We ran r²SCAN on Mn2 Ni1 Pt5 (Pbam, #55) and found that its absolute value of the spin moment μ_S at the Mn site (SOC included) is 3.95 Bohr magnetons, its absolute value of the spin moment μ_S at the Ni site (SOC included) is 0.98 Bohr magnetons, its absolute value of the spin moment μ_S at the Pt site (SOC included) is 0.24 Bohr magnetons and its net spin moment with SOC is 9.93 μB per formula unit.